{"formula": "amorphous SiO2 with 4.1 OH per nm²", "case": "reaction O-Si(SiCl3)Cl2* + H2O → O-Si(SiCl3)Cl(OH)* + HCl (co-reactant's ligand exchange; following O-H* + Si2Cl6 → O-Si(SiCl3)Cl2* + HCl; the grafted Si is bonded to one O of the surface; SiCl3 = trichlorosilyl), 1.45 nm² cell", "xc": "RPBE//r2SCAN+rVV10", "remark": "not checked against measurements; one patch of a glass that a learned potential made", "reactant adsorption energy (negative if bound) [eV]": -0.19, "ΔE_rxn from the separated reactants to the separated products [eV]": -0.16, "pre-desorption reaction energy, from separated reactants to adsorbed products [eV]": -0.24, "desorption energy E_des (gaseous product) [eV]": 0.08}
{"formula": "Si(111) surface with each topmost Si atom bonded to one H atom", "case": "etch step (*Si)3SiBr + HBr(g) → (*Si)2SiBr2 + *SiH (HBr breaking the Si-Si back bond), cell area 1.15 nm²", "xc": "RPBE//r2SCAN+rVV10", "remark": "not checked against measurements", "E_ads of the reactant (negative if bound) [eV]": 0.03}
{"formula": "Ge(100)-(2×1), with one H on each dimer atom", "case": "etch step (*Ge)2(*GeH)GeH + NH3(g) → (*Ge)(*GeH)GeH(NH2) + *GeH (NH3 breaking the Ge-Ge back bond), 1.28 nm² cell", "xc": "HSE06-D3(BJ)//r2SCAN+rVV10", "remark": "not checked against measurements", "E_ads of the reactant (negative if bound) [eV]": -0.28, "energy of the product state with respect to the non-interacting reactants [eV]": 1.01}
{"formula": "Cl-passivated Si(001)-(2×1)", "case": "reaction P(SiH3)3(g) + Cl* → P(SiH3)2* + SiH3Cl(g) (exchange with a surface group; the two bonds swap partners) at a surface Ge atom next to Si, 2.36 nm² supercell", "xc": "ωB97M-V//r2SCAN+rVV10 with a CCSD(T) cluster correction", "remark": "not checked against measurements", "reactant adsorption energy (negative if bound) [eV]": -0.39, "ΔE_rxn from the separated reactants to the separated products [eV]": -0.48, "pre-desorption reaction energy, from separated reactants to adsorbed products [eV]": -0.34}
{"formula": "N-adatom 2×2 surface of GaN(0001), covered with H", "case": "reaction In(CH3)3(g) + H* → In(CH3)2* + CH4(g) (exchange with a surface group; the molecule's C atom bonds to the surface group's H atom, and the rest of the molecule stays on the surface) at a surface N adatom, 1.05 nm² supercell", "xc": "rev-vdW-DF2//r2SCAN+rVV10", "remark": "not checked against measurements", "reactant adsorption energy (negative if bound) [eV]": -0.77, "ΔE_rxn from the separated reactants to the separated products [eV]": -0.79, "pre-desorption reaction energy, from separated reactants to adsorbed products [eV]": -1.00, "desorption energy E_des (gaseous product) [eV]": 0.21}
{"formula": "hydroxyl-terminated α-Al2O3(0001), 15.3 bridging OH per nm²", "case": "reaction O-H* + SiH2(NEt2)2 → O-SiH2(NEt2)* + HNEt2 (first ligand exchange), 1.37 nm² supercell", "xc": "rev-vdW-DF2//r2SCAN+rVV10", "remark": "not checked against measurements", "reactant adsorption energy (negative if bound) [eV]": -0.68, "ΔE_rxn from the separated reactants to the separated products [eV]": -0.65, "reaction energy ΔE, separated reactants → separated products, at the most favorable site found [eV]": -1.01, "pre-desorption reaction energy, from separated reactants to adsorbed products [eV]": -1.18, "desorption energy E_des (gaseous product) [eV]": 0.53}
{"formula": "pristine anatase TiO2(101)", "case": "reaction HfCl4 → HfCl3* + Cl* (dissociative adsorption), 1.16 nm² supercell", "xc": "RPBE//r2SCAN+rVV10", "remark": "not checked against measurements", "reactant adsorption energy (negative if bound) [eV]": -0.19, "overall reaction energy, from the separated reactants to the product [eV]": -0.03, "E(product, best site found) − E(separated reactants) [eV]": 0.04}
{"formula": "fluorinated monoclinic HfO2(-111) surface at a F coverage of 18.3 nm⁻²", "case": "ligand transfer F* + TiCl4 → Cl* + TiFCl3, which hands Cl to a top Hf atom (originally bonded to 5 F and 3 O; already with 1 Cl in place of as many F), 1.31 nm² supercell", "xc": "r2SCAN+rVV10", "remark": "not checked against measurements; the starting surface has a lower form; the surface is metastable, as it has a lower form", "reactant adsorption energy before reaction (negative means binding) [eV]": -0.60, "energy of the adsorbed product state with respect to the separated reactants [eV]": -0.25}